Calculated properties

Zn2AlSi2N5 [P21] by PBE => formation enthalpy -0.86 eV atom⁻¹
monoclinic Ni4O5 [C2/m] by r2SCAN => formation enthalpy -1.08 eV atom⁻¹
trigonal Mn4NCl5 [P31m] by r2SCAN+U => formation enthalpy -1.26 eV atom⁻¹
BaTiN2 [I-42d] by r2SCAN => formation enthalpy -1.47 eV atom⁻¹
Ba2CuPdO4 [Amm2] by r2SCAN+rVV10 => formation enthalpy -1.85 eV atom⁻¹
rhombohedral Li4SrEuPb2 [R-3m] by r2SCAN => formation enthalpy -0.50 eV atom⁻¹
monoclinic AgAsSe2 [P2/c] by r2SCAN => formation enthalpy -0.08 eV atom⁻¹; vs experiment: AgAsSe2 (phase not stated): formation enthalpy = -54.4 kJ/mol (298 K, EMF)
tetragonal LaCrC2 [P4/nmm] by r2SCAN => formation enthalpy -0.05 eV atom⁻¹
rhombohedral La2CoRuO6 [R-3] by r2SCAN+U => formation enthalpy -2.59 eV atom⁻¹
monoclinic CsAgPdTe2 [P2/m] by r2SCAN => formation enthalpy -0.61 eV atom⁻¹
orthorhombic LiMn2Cr2O8 [Imm2] by r2SCAN => formation enthalpy -2.14 eV atom⁻¹
LiTiCl3 [Fddd] by r2SCAN+U+rVV10 => formation enthalpy -1.94 eV atom⁻¹
orthorhombic HfB [Cmcm] by PBE => formation enthalpy -0.71 eV atom⁻¹; vs experiment: HfB (phase not stated): formation enthalpy = -47 kcal/mol, or -1.02 eV/atom (298 K)
Ba2Zr3Ti2O9 [P4/mmm] by r2SCAN => formation enthalpy -3.21 eV atom⁻¹
Ca2Rh2PdSi [C2/m] by r2SCAN => formation enthalpy -0.77 eV atom⁻¹
ZrSnSe3 [Pnma] by HSE06+D3 => formation enthalpy -1.12 eV atom⁻¹
cubic ZrNb3Ru4 [Im-3m] by PBE => formation enthalpy -0.28 eV atom⁻¹
orthorhombic NaCl3 [Cmcm] by r2SCAN => formation enthalpy -1.07 eV atom⁻¹
rhombohedral CaSn2I6 [R-3m] by r2SCAN+rVV10 => formation enthalpy -0.96 eV atom⁻¹
IrSeBr [P63mc] by r2SCAN+rVV10 => formation enthalpy -0.33 eV atom⁻¹
CsRuBr6 [F-43m] by r2SCAN => formation enthalpy -0.77 eV atom⁻¹
orthorhombic Ba2BeSe2F2 [Ibam] by r2SCAN+rVV10 => formation enthalpy -2.77 eV atom⁻¹
hexagonal CsAlI4 [P63mc] by r2SCAN+rVV10 => formation enthalpy -1.12 eV atom⁻¹
monoclinic AgCuZr2S4 [C2/m] by r2SCAN => formation enthalpy -1.15 eV atom⁻¹